At the the RPA on parting layers (on PBEsol's orbitals, with optB86b-vdW's spacing and relaxation) level, InSbSe (space group Pm) shows an exfoliation energy by the RPA of 16.4 meV/Å². According to the RPA on parting layers (on PBEsol's orbitals, with r2SCAN+rVV10's spacing and relaxation), LaPbO2Cl (space group I4mm) has an exfoliation energy by the RPA of 24.7 meV/Å². According to the RPA on parting layers (on PBEsol's orbitals, with r2SCAN+rVV10's spacing and relaxation), Al2Mg2S5 (space group P-3m1) has an exfoliation energy by the RPA of 11.3 meV/Å². According to the RPA on parting layers (on PBEsol's orbitals, with r2SCAN+D4's spacing and relaxation), MoSeS (space group Pnma) has an exfoliation energy by the RPA of 20.9 meV/Å². According to the RPA on parting layers (on PBEsol's orbitals, with r2SCAN+D4's spacing and relaxation), AsPO4 (space group Pnma) has an exfoliation energy by the RPA of 48.7 meV/Å². According to the RPA on parting layers (on PBEsol's orbitals, with r2SCAN+rVV10's spacing and relaxation), PbAc2I2 (space group R-3m) has an exfoliation energy by the RPA of 8.3 meV/Å². According to the RPA on parting layers (on PBEsol's orbitals, with r2SCAN+rVV10's spacing and relaxation), SnSiO3 (space group R-3) has an exfoliation energy by the RPA of 9.2 meV/Å².